First-principles data

[PBE0-D3(BJ)/SMD//B3LYP-D4 with 12 explicit outer waters] proton dissociation step [Ce(C₂O₄)(H₂O)₆]^2+ <=> [Ce(C₂O₄)(OH)(H₂O)₅]^+ + H^+ in water, ligand, in any protonation state: oxalate (remark: the same calculation in ωB97M-V/SMD missed its lab check; the method's mean absolute error on like measurements is 2.2 log units): pKa at 25 °C = 5.2
[r2SCAN+rVV10] cation-anion co-doped ZrO₂ (La on 3.12% of metal sites, Cl on 1.56% of anion sites) in the antipolar orthorhombic Pbca phase, stress-free, Zr₃₁LaO₆₃Cl SQS supercell, one configuration (remark: not checked against measurements): energy relative to the polar Pca21 phase = -16.1 meV per formula unit
[r2SCAN+rVV10] SnSe₂/Al₂Se₃ heterobilayer with polar α-In₂Se₃-type Al₂Se₃, commensurate 1×1/1×1 heterobilayer, strain applied to the polar layer, whose dipole points at SnSe₂ on its 4-fold coordinated face (remark: not checked against measurements; rough, as the gap is nearly or fully closed): valence band offset (SnSe2's edge minus the polar layer's) = -1.098 eV, valence band edge of SnSe2 relative to the vacuum below the polar layer = -8.087 eV, conduction band offset (SnSe2's edge minus the polar layer's) = -2.057 eV, conduction band edge of SnSe2 relative to the vacuum below the polar layer = -6.958 eV
[r2SCAN+rVV10//rev-vdW-DF2] reaction Co(EtCp)2(g) + 4 chd(g) → Co(s) + 19/3 C6H6(g) + 6 H2(g), chd: 1,3-cyclohexadiene (remark: this method missed its lab check, putting depositions too far uphill): electronic reaction energy = 0.14 eV, reaction free energy with each gas at 1 bar (200 °C) = -5.17 eV, reaction free energy with each gas at 1 bar (300 °C) = -6.02 eV, reaction free energy with each gas at 1 bar (400 °C) = -6.89 eV
[r²SCAN] IrO2 (P42/mnm), S migration by the interstitial mechanism, at rest S takes a site of O and pushes that atom out, at the highest saddle for diffusion in three dimensions, S next to 1 O, host O displaced off the lattice sites: vibrational energy ħω of S in the fixed host (lower of two modes across the path) = 83 meV, vibrational energy ħω of S in the fixed host (higher of two modes across the path) = 93 meV
[r²SCAN] polar orthorhombic HfO₂ (Pca2₁), C substitutional on O, O site, CN = 4 (Hf), d_avg = 2.18 Å, M = 0 μB (q = +2), 1 μB (q = +1), metastable at q = +2 (remark: such values missed their lab check): emission width at 0 K (electron capture at charge +2) = 0.54 eV
[r2SCAN+rVV10] bare C54-TiSi2(001), surface Si atom (bonded to 2 Si and 4 Ti, and to Si of the adsorbate; 0.1 Å above the adsorbate-free surface's top heavy atom) beside intact adsorbed Si(OEt)4, coverage 0.64 per nm² (remark: the thin slab distorts; the surface is metastable, as it has a lower form): shortest bond length Si-Si = 2.57 Å, longest bond length Si-Si = 2.61 Å, shortest bond length Si-Ti = 2.64 Å, longest bond length Si-Ti = 2.80 Å, bond length Si-Si (to the adsorbate) = 2.44 Å
[harmonic transition-state theory on rev-vdW-DF2] HCOOH* → COOH* + H* on Ir(111) already carrying 7.8 × 10¹⁴ CO/cm², lateral cell area: 1.03 nm² (remark: this method missed its lab check on clean surfaces' barriers; the layer rearranges into a higher form than its reference, and a lower one may exist; the saddle is mainly another motion than the bond's breaking): log10 of the forward rate constant in s⁻¹ (200 °C) = 5.1, log10 of the forward rate constant in s⁻¹ (300 °C) = 6.4, log10 of the forward rate constant in s⁻¹ (400 °C) = 7.3, log10 of the backward rate constant in s⁻¹ (300 °C, per site at unit coverages) = 3.7